Calculations on BaVS3 in C2221 with DFT-HSE06 yield a calculated band gap E_g of 0.0 eV.

With r²SCAN+SOC, we obtain for the (110) surface of NaPoSe2 in I41/amd (8.4 Å film) (remark: doubtful: the gap is so narrow that the bands may be crossed or inverted) a calculated band gap E_g of 0.0 eV.

With WC, we obtain for monoclinic Ca2LaInS4 in P2/m, No. 10 a calculated band gap E_g of 0.0 eV.

Calculations on a (010) thin film of LaYIrGa (~10 Å thick, indexed on the ordered crystal's axes) with DFT-HSE06 yield a calculated band gap E_g of 0.0 eV.

With r²SCAN+rVV10, we obtain for orthorhombic Sc3NiCu2 (010) in Cmmm, No. 65 (20.2 Å thick layer) a calculated band gap E_g of 0.0 eV.

With DFT-PBEsol, we obtain for hexagonal ThPtIn (10-10) in P-62m, No. 189 (6.5 Å thick layer) a calculated band gap E_g of 0.0 eV.

Calculations on monoclinic K2NaH3Cl6 in C2/m, No. 12 with DFT-HSE06 yield a calculated band gap E_g of 6.6 eV.

Calculations on monoclinic ordered K1.5Na1.5Sb in Cm, No. 8 with WC yield a calculated band gap E_g of 0.5 eV.

With DFT-HSE06, we obtain for orthorhombic Sc3Rh (110) in Pnma, No. 62 (7.8 Å thick layer) a calculated band gap E_g of 0.0 eV. In the lab, bulk Sc3Rh (phase not stated) shows a band gap of 0 eV (a metal, no gap).

Calculations on a (100) thin film of LaPdGaAl2 (approximately 9 Å in thickness, {100}-oriented in the parent tetragonal frame, indium in place of the outermost aluminum) with PBEsol+DMFT yield a calculated band gap E_g of 0.0 eV.

With DFT-r2SCAN, we obtain for the (11-20) surface of Ru3PtAl4 in R-3m (4.2 Å film) a calculated band gap E_g of 0.0 eV.

With DFT-HSE06, we obtain for tetragonal ErRu2Si2 in I4/mmm, No. 139 a calculated band gap E_g of 0.0 eV.

With GW (G0W0@PBEsol), we obtain for a two-dimensional structure of rhombohedral Ge2O3 in R-3, No. 148 (number of layers: 1) a calculated band gap E_g of 6.4 eV.

Calculations on monoclinic WSi2O6 in C2/c, No. 15 with r²SCAN+rVV10 yield a calculated band gap E_g of 0.4 eV.

With DFT-HSE06, we obtain for Cs2RbKCd4Sb4 in C2/m a calculated band gap E_g of 0.8 eV.

With HSEsol, we obtain for tetragonal V5IrGa2 in I4/mmm, No. 139 a calculated band gap E_g of 0.0 eV.

Calculations on cubic PtCu2Al (110) in F-43m, No. 216 (8.4 Å thick layer) with DFT-PBEsol yield a calculated band gap E_g of 0.0 eV.

With r²SCAN+D4, we obtain for tetragonal AgIn4 (110) in I4/mmm, No. 139 (9.3 Å thick layer) a calculated band gap E_g of 0.0 eV.

With DFT-PBEsol, we obtain for hexagonal ZrIrAs (10-10) in P-62m, No. 189 (17.0 Å thick layer) a calculated band gap E_g of 0.0 eV.

With mTASK, we obtain for trigonal ordered Si0.5Sn0.5 (10-10) in P-3m1, No. 164 (H-terminated 14.7 Å slab) a calculated band gap E_g of 1.4 eV.

Calculations on BaMgAu in P-62m with DFT-HSE06 yield a calculated band gap E_g of 0.0 eV.

With DFT-HSE06, we obtain for L12 Pt3Al (311) (3.5 Å thick layer) a calculated band gap E_g of 0.0 eV.

With DFT-HSE06, we obtain for the (001) surface of Nb4Au in C2/m (10.8 Å film) a calculated band gap E_g of 0.0 eV.

With r²SCAN+SOC, we obtain for a two-dimensional structure of rhombohedral Ti2SbTe2 in R-3m, No. 166 (number of layers: 2) a calculated band gap E_g of 0.0 eV.

With DFT-PBEsol, we obtain for the (100) surface of Ca2PtAu in P21/m (10.8 Å film) a calculated band gap E_g of 0.0 eV.

Calculations on tetragonal Pt3Ni5 in P4/mmm, No. 123 with DFT-HSE06 yield a calculated band gap E_g of 0.0 eV.

With DFT-PBEsol, we obtain for monoclinic ordered CdS0.25Se0.75 (010) in C2/m, No. 12 (5.9 Å thick layer) a calculated band gap E_g of 0.0 eV.

With HSE06+D3(BJ), we obtain for monoclinic gallium monoselenide in Cm, No. 8 a calculated band gap E_g of 1.7 eV. Experimentally, GaSe (layered) has a band gap of 2.05 eV.

Calculations on tetragonal Nb2CrRuN2 (110) in P4mm, No. 99 (4.3 Å thick layer) with DFT-HSE06 yield a calculated band gap E_g of 0.0 eV.

Calculations on orthorhombic VNbO4 in Pbcn, No. 60 with DFT-PBEsol yield a calculated band gap E_g of 0.0 eV.

With DFT-HSE06, we obtain for Sr4Ir4Ga2SiGe in I4mm a calculated band gap E_g of 0.0 eV.

Calculations on the (11-20) surface of Nb4ZnSnC2 in P-6m2 (7.9 Å film) with DFT-PBEsol yield a calculated band gap E_g of 0.0 eV.